At the M06-SX level, YBiO2Se (Cmcm) ((100) in-plane biaxial strain of +2.4%) shows a theoretical electronic band gap of 2.4 eV.
At the DFT (PBEsol) level, NbFe2Co8 (C2/m) shows a mean bond length between the Co site and its 12 nearest neighbours of 2.496 Å.
At the DFT (LDA) level, KSnAs (P63mc) ((10-10) in-plane biaxial strain of -2%) (remark: doubtful) shows a CBM effective mass of 0.10 m_e.
At the hybrid DFT (HSE06) level, PbMg4SSe4 (R3m) (on the lattice of PbCd4SSe4) shows a theoretical direct band gap of 2.244 eV.